Simulation summary

When an O atom (neighbours Ga at 1.86 Å (which has 4 O), In at 2.10 Å (5 O), In at 2.10 Å (4 O); 2.46 Å from the defect) at interstitial H (charge 0; as H on metal; nearest metals Zn at 1.8 Å, In at 2.2 Å, In at 3.0 Å, Zn at 3.1 Å and Zn at 3.3 Å) in low-density amorphous InGaZnO4 (5.53 g/cm³) is calculated with LAK on r²SCAN geometries (remark: a learned potential made the glass; the structure isn't a minimum in HSE06; this form is never the stable one in HSE06), the s contribution to the local spin moment in the PAW sphere is 0.003 electrons and the l = 1 projected spin population in the atom's PAW augmentation sphere is 0.047 electrons.